Calculated properties

Compound & Case & Functional & Remark & Result \\
\hline
CHOH* → CH* + OH* on CH3C-precovered Ir(111) (5.8 CH3C/nm²) & slab cell with a surface area of 1.03 nm² & rev-vdW-DF2 & this method missed its lab check on clean surfaces' barriers & activation energy from the adsorbed reactant 0.64 eV; activation barrier for the back reaction starting from separately adsorbed products 0.84 eV; ΔETS relative to the clean surface (gas-phase reference for both) 0.33 eV \\
dissociation of adsorbed Rh(CH2CHCH2)3 into adsorbed Rh(CH2CHCH2)2(CH2CHCH) and H on CH2CHCH2-precovered Rh(111) (1.9 CH2CHCH2 per nm²) & slab cell with a surface area of 1.57 nm² & r²SCAN+rVV10//rev-vdW-DF2 & the same calculation in rev-vdW-DF2 missed its lab check on clean surfaces' barriers; the barrier may be far too high, as the path may not begin at the reactant's lowest pose; the slab's lower magnetic state isn't used & activation energy from the adsorbed reactant 1.11 eV \\
the reaction Mo(PF3)6* → Mo(PF3)5* + PF3* on Mo(110) precovered with 1.7 PF3 per nm² & 1.75 nm² cell & RPBE//rev-vdW-DF2 & a lower path, on which other bonds change too, may exist; only an estimate, as no saddle converged; the reactant is unbound in this method, so this means little & activation energy from the adsorbed reactant 2.47 eV \\
dissociation of adsorbed SiHBr3 into adsorbed SiHBr2 and Br on Si/Ti-terminated C54 TiSi2(131) (a < b < c setting) & - & rev-vdW-DF2 & this method missed its lab check; it probably has a faster way to split; further bonds break past the saddle & activation energy from the adsorbed reactant 0.03 eV; transition-state energy relative to the gas-phase reactant -1.20 eV \\
reaction Ru(cymene)(tmm)* → Ru(cyclo[C(CH(CH3)2)CHCHC(CH2)CHCH])(tmm)* + H* on Ru(0001) precovered with 5.0 O per nm² & 1.59 nm² cell, cymene: p-cymene, tmm: trimethylenemethane & optB88-vdW//rev-vdW-DF2 & the same calculation in rev-vdW-DF2 missed its lab check on clean surfaces' barriers & activation energy from the adsorbed reactant 0.71 eV; ΔETS relative to the clean surface (gas-phase reference for both) 0.40 eV \\
reaction NiCp(NO)* → Ni(cyclo[CCHCHCHCH])(NO)* + H* on Al/Ni-terminated NiAl(110) precovered with 22.4 Ni per nm² & slab cell with a surface area of 0.94 nm² & rev-vdW-DF2 & this method missed its lab check on clean surfaces' barriers; the surface itself rearranges; the layer rearranges into a higher form than its reference, and a lower one may exist; an adsorbed state may be short-lived & activation energy from the adsorbed reactant 0.88 eV \\
CHOH(a) → COH(a) + H(a) on RuAl(110)-Al/Ru & - & rev-vdW-DF2 & this method missed its lab check; the saddle is mainly another motion than the bond's breaking & activation energy from the adsorbed reactant 0.33 eV \\
the reaction AlH2F* → AlH2* + F* on Al-terminated Ni2Al3(10-11) & - & RPBE//rev-vdW-DF2 & - & activation energy from the adsorbed reactant 0.36 eV; transition-state energy relative to the gas-phase reactant -1.50 eV \\
dissociation of adsorbed SiH4 into adsorbed SiH3 and H on PF3-precovered Co/Si-terminated CoSi(100) (4.3 PF3/nm²) & slab cell with a surface area of 1.17 nm² & optB88-vdW//rev-vdW-DF2 & the same calculation in rev-vdW-DF2 missed its lab check on clean surfaces' barriers & activation energy from the adsorbed reactant 0.16 eV; activation barrier for the back reaction starting from separately adsorbed products 0.12 eV; transition-state energy relative to the gas-phase reactant -0.86 eV \\
the reaction MoOCl* → MoO* + Cl* on Si-terminated Mo3Si(110) precovered with 11.8 O per nm² & 1.35 nm² cell & rev-vdW-DF2 & this method missed its lab check on clean surfaces' barriers; the surface itself rearranges; the layer rearranges into a higher form than its reference, and a lower one may exist; the layer has a lower arrangement that the search missed; the barrier may be too high, as the path starts above the reactants' lowest state & activation energy from the adsorbed reactant 1.67 eV \\
cyclo[C(CH3)CH2CH2CH2CH2]* → cyclo[C(CH3)CH2CH2CH2CH]* + H* on the Al-terminated D0_23-ZrAl3(110) surface & - & optB88-vdW//rev-vdW-DF2 & the same calculation in rev-vdW-DF2 missed its lab check & activation energy from the adsorbed reactant 1.14 eV \\
the reaction Al(C2H5)3* → Al(C2H5)2* + C2H5* on Al-terminated Al3Ta(110) precovered with 5.7 Br per nm² & 1.4 nm² cell & r²SCAN+rVV10//rev-vdW-DF2 & the same calculation in rev-vdW-DF2 missed its lab check on clean surfaces' barriers; an adsorbed state may be short-lived; the barrier may be far too high, as the path may not begin at the reactant's lowest pose; the layer rearranges into a higher form than its reference, and a lower one may exist; only an estimate, as no saddle converged & activation energy from the adsorbed reactant 0.64 eV \\
the reaction ZnF2* → ZnF* + F* on Pt(111) & - & rev-vdW-DF2 & this method missed its lab check & activation energy from the adsorbed reactant 0.28 eV; transition-state energy relative to the gas-phase reactant -0.78 eV \\
Hf(NH3)I3* → HfI3* + NH3* on Hf/N-terminated HfN(100) & - & rev-vdW-DF2 & this method missed its lab check & activation energy from the adsorbed reactant 0.64 eV \\
reaction Ni(CH2CHCH2)(Cp)* → Ni(CH2CHCH2)* + (Cp)* on Ni/Si-terminated NiSi(111) precovered with 4.3 I per nm² & slab cell with a surface area of 1.16 nm² & RPBE//rev-vdW-DF2 & the layer rearranges into a higher form than its reference, and a lower one may exist; DFT didn't follow the whole path; the reactant is unbound in this method, so this means little & activation energy from the adsorbed reactant 1.05 eV \\
CH2CCHNH* → CH2CCHN* + H* on θ-CuAl2(101) (Al/Cu-terminated) & - & RPBE//rev-vdW-DF2 & - & activation energy from the adsorbed reactant 2.00 eV \\